Computed values

- tetrafluorogermane (I-43m): r²SCAN+rVV10 formation energy per atom -2.55 eV atom⁻¹
- CdAl4As4S (R3m): r²SCAN+rVV10 formation energy per atom -0.66 eV atom⁻¹
- Cu5FeO8 (F-43m): r²SCAN+U+rVV10 formation energy per atom -0.81 eV atom⁻¹
- Li3SrPd (P21/m): r2SCAN formation energy per atom -0.23 eV atom⁻¹